Relaxed structures from a DFT study of gaseous SbH2(NiPr2); name: (diisopropylamido)dihydridoantimony

They can include metastable forms and fragments. An ion may have rearranged or come apart. Learned potentials proposed many of the starting structures.

The neutral form of SbH2(NiPr2) (6 C, 16 H, 1 N and 1 Sb atoms, singlet), relaxed in ωB97X-D3(BJ):
24
pbc="F F F"
Sb -2.483 -0.364 0.551
H -2.385 0.647 1.939
H -3.208 0.895 -0.345
C 0.492 -1.692 1.295
C 0.333 -1.103 -0.114
C -0.005 -2.198 -1.13
N -0.647 -0.014 -0.191
C -0.139 1.363 -0.212
C 0.626 1.655 -1.508
C 0.686 1.739 1.025
H 1.301 -2.44 1.324
H 0.719 -0.908 2.032
H -0.434 -2.201 1.612
H 1.306 -0.675 -0.404
H 0.746 -3.005 -1.114
H -0.053 -1.777 -2.145
H -0.985 -2.649 -0.902
H -1.031 2.011 -0.219
H 1.555 1.067 -1.576
H 0.002 1.412 -2.382
H 0.907 2.719 -1.561
H 0.116 1.551 1.948
H 0.957 2.807 1.003
H 1.623 1.161 1.073

The cation of SbH2(NiPr2) (6 C, 16 H, 1 N and 1 Sb atoms, charge +1, doublet), relaxed in ωB97X-D3(BJ):
24
pbc="F F F"
Sb -1.225 1.582 1.282
H -2.137 0.41 2.099
H -0.04 1.619 2.489
C 1.966 1.317 0.186
C 1.271 -0.044 0.246
C 1.633 -0.852 1.501
N -0.186 0.095 0.19
C -0.882 -0.666 -0.843
C -2.344 -0.927 -0.504
C -0.722 0.098 -2.174
H 3.051 1.155 0.1
H 1.798 1.909 1.098
H 1.641 1.897 -0.691
H 1.56 -0.633 -0.64
H 2.718 -1.033 1.501
H 1.374 -0.302 2.418
H 1.121 -1.826 1.513
H -0.342 -1.626 -0.925
H -2.936 0.003 -0.489
H -2.78 -1.567 -1.285
H -2.455 -1.445 0.459
H 0.334 0.257 -2.434
H -1.23 1.074 -2.124
H -1.187 -0.494 -2.976

The anion of SbH2(NiPr2) (6 C, 16 H, 1 N and 1 Sb atoms, charge -1, doublet), relaxed in ωB97X-D3(BJ):
24
pbc="F F F"
Sb -1.084 1.001 2.243
H -1.493 -0.667 2.133
H -0.516 0.607 3.906
C 1.83 1.763 0.362
C 1.169 0.447 -0.059
C 1.745 -0.722 0.765
N -0.277 0.586 -0.016
C -1.007 -0.531 -0.589
C -2.472 -0.116 -0.772
C -0.466 -1.018 -1.946
H 2.927 1.718 0.237
H 1.609 1.984 1.42
H 1.432 2.592 -0.244
H 1.49 0.276 -1.11
H 2.839 -0.814 0.626
H 1.537 -0.567 1.837
H 1.285 -1.681 0.476
H -1.011 -1.423 0.088
H -2.532 0.719 -1.492
H -3.085 -0.957 -1.145
H -2.908 0.23 0.176
H 0.526 -1.489 -1.864
H -0.385 -0.171 -2.651
H -1.152 -1.766 -2.383

The neutral form of SbH(NiPr2) (6 C, 15 H, 1 N and 1 Sb atoms, doublet), relaxed in ωB97X-D3(BJ):
23
pbc="F F F"
Sb 0.578 -2.452 -1.129
H 0.625 -3.179 0.415
C 1.076 1.519 -1.342
C 0.008 0.428 -1.472
C -1.41 1.01 -1.507
N 0.153 -0.616 -0.453
C -0.017 -0.229 0.949
C 1.271 -0.422 1.755
C -1.209 -0.938 1.597
H 0.97 2.077 -0.398
H 2.083 1.075 -1.366
H 0.994 2.245 -2.167
H 0.174 -0.069 -2.445
H -2.15 0.208 -1.648
H -1.514 1.732 -2.333
H -1.651 1.541 -0.572
H -0.241 0.851 0.953
H 1.145 -0.059 2.788
H 2.104 0.125 1.29
H 1.546 -1.488 1.801
H -1.043 -2.026 1.637
H -2.128 -0.754 1.02
H -1.365 -0.58 2.628

The cation of SbH(NiPr2) (6 C, 15 H, 1 N and 1 Sb atoms, charge +1, singlet), relaxed in ωB97X-D3(BJ):
23
pbc="F F F"
Sb 1.146 -0.104 2.124
H 1.083 1.586 2.3
C 0.12 -2.595 0.65
C -0.152 -1.375 -0.218
C 0.642 -1.432 -1.527
N 0.128 -0.101 0.492
C -0.442 1.115 -0.162
C 0.649 2.093 -0.593
C -1.507 1.752 0.729
H -0.438 -2.56 1.601
H 1.195 -2.722 0.864
H -0.202 -3.5 0.115
H -1.23 -1.343 -0.45
H 1.723 -1.462 -1.316
H 0.373 -2.342 -2.082
H 0.437 -0.571 -2.178
H -0.941 0.738 -1.067
H 1.146 2.556 0.273
H 1.408 1.594 -1.214
H 0.201 2.904 -1.186
H -2.005 2.568 0.185
H -1.063 2.184 1.64
H -2.273 1.018 1.019

The anion of SbH(NiPr2) (6 C, 15 H, 1 N and 1 Sb atoms, charge -1, singlet), relaxed in ωB97X-D3(BJ):
23
pbc="F F F"
Sb 0.697 -2.593 -0.808
H -1.015 -2.909 -0.887
C 0.948 1.675 -1.355
C 0.16 0.353 -1.407
C -1.35 0.62 -1.521
N 0.535 -0.562 -0.337
C 0.19 -0.136 1.016
C 1.373 -0.369 1.965
C -1.081 -0.785 1.589
H 0.701 2.271 -0.46
H 2.029 1.462 -1.334
H 0.729 2.302 -2.239
H 0.46 -0.159 -2.336
H -1.892 -0.337 -1.583
H -1.584 1.213 -2.424
H -1.73 1.179 -0.648
H 0.007 0.956 0.993
H 1.139 -0.053 2.998
H 2.258 0.185 1.612
H 1.624 -1.443 1.971
H -0.934 -1.873 1.681
H -1.945 -0.624 0.928
H -1.321 -0.372 2.587
